Simulation summary

[r²SCAN+U shifted to the HSE06 gap] Na2CaUF8 [I-4m2]: refractive index at long wavelengths = 1.49, electronic permittivity = 2.22, refractive index at 589 nm = 1.50, birefringence at long wavelengths = 0.014, birefringence at 589 nm = 0.015, Abbe number = 77
[DFT (r2SCAN)] monoclinic Y11Ta5O28 [Pm, no. 6]: shear modulus = 90.4 GPa, Young's modulus = 231 GPa, Poisson ratio = 0.28, density = 6.80 g/cm³, hydrostatic bulk modulus = 174 GPa, universal anisotropy index = 0.12
[DFT (r2SCAN)] rhombohedral Sr2AuO2F [R-3m, no. 166]: r2SCAN gap without the coupling = 2.96 eV
[r²SCAN + spin-orbit coupling] orthorhombic SrPdP2O7 [Imma, no. 74]: valence spin splitting = 0.00 meV, valence spin splitting coefficient α = 0.00 eV Å, conduction spin splitting = 0.00 meV, conduction spin splitting coefficient α = 0.00 eV Å
[r²SCAN+rVV10] orthorhombic SrAu2Bi4 [Cmmm, no. 65]: resistivity times mean free path along worst axis = 31.2 ×10⁻¹⁶ Ω m²
[r²SCAN+rVV10] triclinic C18H15BrO3 [P-1, no. 2]: mean Bader charge (C) = 0.16 e, mean Bader charge (H) = 0.05 e, mean Bader charge (O) = -1.18 e, mean Bader charge (Br) = -0.08 e
[DFT (r2SCAN)] Y2ScRh5B2 [P4/mbm]: shear modulus = 81.3 GPa, Young's modulus = 210 GPa, Poisson ratio = 0.29, density = 8.49 g/cm³, hydrostatic bulk modulus = 169 GPa, universal anisotropy index = 0.02
[r²SCAN+U] NaCoCl4 [P-1]: nearest neighbours (Co–Cl) = 2.26 Å, nearest neighbours (Na–Cl) = 2.76 Å
[DFT (r2SCAN)] cubic U4Os7Ge6 [Im-3m, no. 229]: theoretical band gap with spin-orbit coupling = 0.00 eV
[r²SCAN+rVV10] Sb3Te2S [P-3m1]: absorption of a small sphere in water (400 to 700 nm) = 6.9 μm²/μm³, absorption of a small sphere in water (700 to 1350 nm) = 1.6 μm²/μm³
[DFT (r2SCAN)] tetragonal RuRh5 [P4/mmm, no. 123]: permittivity at 633 nm (ε1) = -39, permittivity at 633 nm (ε2) = 35
[DFT (r2SCAN)] tetragonal LaRu2SnP [P4/nmm, no. 129]: interband ε2 (3 eV) = 11, interband ε2 (5 eV) = 9.6
[r²SCAN+U] orthorhombic Li4TiF7 [Imm2, no. 44]: magnetic moment = 0.08 μB/atom
[DFT (r2SCAN)] Pd3Sb2S2 [I213]: field gradient Vzz (Sb) = 14.0 ×10²¹ V/m², field gradient's asymmetry (Sb) = 0.00, quadrupole coupling size (Sb) = 183 MHz, highest NQR line (Sb) = 55.0 MHz, field gradient Vzz (S) = -0.13 ×10²¹ V/m², field gradient's asymmetry (S) = 0.00
[r²SCAN+U] orthorhombic Sr6Ca2MnFe7O24 [Cmm2, no. 35]: nearest neighbours (Fe–O) = 1.88 Å, nearest neighbours (Mn–O) = 1.90 Å, nearest neighbours (Ca–O) = 2.65 Å, nearest neighbours (Sr–O) = 2.69 Å
[DFT (r2SCAN)] hexagonal HfFe6Sn6 [P6/mmm, no. 191]: theoretical band gap = 0.00 eV